1. α-cristobalite SiO2(101) with a single-silanol density of 4.9 nm⁻², those unreacted O-H bonds that were held in place (5 per cell) around the step O-SiMe3* + InMe3 → O-InMe2* + SiMe4 (earlier: SiMe3(NMe2) binds at O-H and loses NMe2 as HNMe2), 1.6 nm² cell: finite-field PBEsol (remark: not checked against measurements; another conformer than in r2SCAN+rVV10; each bond is taken as a local mode) sum of the infrared intensities of their stretching vibrations before the step, for light polarized along the surface normal 32 km/mol